crystal & system & theory & remark & 10 eV total electron ionisation (EI) cross-section [Å²] & 12 eV total electron ionisation (EI) cross-section [Å²] & 15 eV total electron ionisation (EI) cross-section [Å²] & 20 eV total electron ionisation (EI) cross-section [Å²] & 30 eV total electron ionisation (EI) cross-section [Å²] & 50 eV total electron ionisation (EI) cross-section [Å²] \\
\hline
gaseous SiMe3(NH2) & name: aminotrimethylsilane & binary-encounter-Bethe (BEB) theory on Hartree-Fock orbitals with an ωB97M-V threshold & not checked against measurements & 0.103 & 0.432 & 1.57 & 4.94 & 9.77 & 13.7 \\
gaseous MoOCl3 & name: trichlorooxomolybdenum & binary-encounter-Bethe (BEB) theory on Hartree-Fock orbitals with an ωB97M-V threshold & not checked against measurements; Hartree-Fock's electronic state may differ from DFT's & 0.0521 & 0.186 & 1.01 & 4.11 & 8.58 & 12.4 \\
gaseous RuH3 & name: ruthenium trihydride & binary-encounter-Bethe (BEB) theory on Hartree-Fock orbitals with an ωB97M-V threshold & not checked against measurements; Hartree-Fock's electronic state may differ from DFT's & 0.129 & 0.437 & 1.62 & 3.44 & 5.55 & 6.93 \\
gaseous SeCl & name: selenium monochloride & binary-encounter-Bethe (BEB) theory on Hartree-Fock orbitals with an ωB97M-V threshold & not checked against measurements & 0.0685 & 0.505 & 1.41 & 3.26 & 5.46 & 7.02 \\
gaseous GaCl2(dmae) & name: dichloro(2-dimethylaminoethoxo)gallium & binary-encounter-Bethe (BEB) theory on Hartree-Fock orbitals with an ωB97M-V threshold & not checked against measurements & 0.0291 & 0.292 & 2.11 & 6.46 & 13.4 & 19.6 \\
gaseous Rh(hfac)(CO)2 & name: dicarbonyl(hexafluoroacetylacetonato)rhodium & binary-encounter-Bethe (BEB) theory on Hartree-Fock orbitals with an ωB97M-V threshold & not checked against measurements; Hartree-Fock's electronic state may differ from DFT's & 0.129 & 0.501 & 1.58 & 4.15 & 11.3 & 19.5 \\
gaseous IrCl(OH) & name: chloro(hydroxo)iridium & binary-encounter-Bethe (BEB) theory on Hartree-Fock orbitals with an ωB97M-V threshold & not checked against measurements; its ionization threshold is unsure; Hartree-Fock's electronic state may differ from DFT's & 0.0161 & 0.168 & 1.09 & 3.22 & 6.27 & 8.89 \\
gaseous ZnMe2(NH3) & name: amminedimethylzinc & binary-encounter-Bethe (BEB) theory on Hartree-Fock orbitals with an ωB97M-V threshold & not checked against measurements & 0.252 & 0.806 & 2.05 & 4.61 & 8.44 & 11.6 \\